First-principles data

According to r²SCAN, Li_Zr in a-Ni50Zr50 (mean over sites) (remark: a learned potential made the glass) has a Bader charge of Li of 0.83 e, a V_Bader(Li) of 3.3 Å3, a Li magnetic moment of 0 μ_B and a NN distance around Li of 2.51 Å.